GeW2O7 (No. 2) | DFT (r2SCAN) | crystallographic density Dx 7.07 g/cm³ | energy relative to competing phases 66 meV atom⁻¹ | cohesive energy per atom 6.04 eV atom⁻¹
BaCrHfO6 (No. 2) | DFT (r2SCAN) | crystallographic density Dx 5.63 g/cm³ | energy relative to competing phases 88 meV atom⁻¹ | cohesive energy per atom 6.12 eV atom⁻¹
TmFe4Al8 (I4/mmm) | DFT (r2SCAN) | crystallographic density Dx 5.39 g/cm³ | energy relative to competing phases -29 meV atom⁻¹ | N(EF) 0.47 per eV per atom
Mo4C (No. 10) | DFT (r2SCAN) | crystallographic density Dx 9.46 g/cm³ | energy relative to competing phases 217 meV atom⁻¹ | cohesive energy per atom 5.89 eV atom⁻¹ | N(EF) 0.70 per eV per atom
AlCr3S4 (No. 221) | DFT (r2SCAN) | crystallographic density Dx 3.97 g/cm³ | energy relative to competing phases 131 meV atom⁻¹ | cohesive energy per atom 4.07 eV atom⁻¹ | N(EF) 0.32 per eV per atom
Ge2ClF3 (P212121) | DFT (r2SCAN) | crystallographic density Dx 3.30 g/cm³ | cohesive energy per atom 3.80 eV atom⁻¹
Ti8VMo3Al4 (No. 25) | DFT (r2SCAN) | crystallographic density Dx 5.40 g/cm³ | energy relative to competing phases -5 meV atom⁻¹ | cohesive energy per atom 4.93 eV atom⁻¹ | N(EF) 0.73 per eV per atom
phosphorus pentasulfide (No. 9) | r2SCAN+D4 | crystallographic density Dx 1.79 g/cm³ | energy relative to competing phases 25 meV atom⁻¹; vs expt.: P4S10 (P4S10, P-1): density 2.09 g/cm³
NiTiSiO5 (No. 9) | r2SCAN+U | crystallographic density Dx 4.10 g/cm³ | energy relative to competing phases 67 meV atom⁻¹
V2O5 (P4/nmm) | r2SCAN+rVV10 | crystallographic density Dx 3.44 g/cm³ | cohesive energy per atom 5.95 eV atom⁻¹; vs expt.: V2O5 (orthorhombic, Pmmn): density 3.35 g/cm³, cohesive energy 3802 kJ/mol (atomization energy at 0 K)
Li3BaHoO4 (Pnma) | DFT (r2SCAN) | crystallographic density Dx 5.84 g/cm³ | energy relative to competing phases 3 meV atom⁻¹
LaRuF7 (P-1) | r2SCAN+rVV10 | crystallographic density Dx 5.08 g/cm³ | energy relative to competing phases 6 meV atom⁻¹ | cohesive energy per atom 5.00 eV atom⁻¹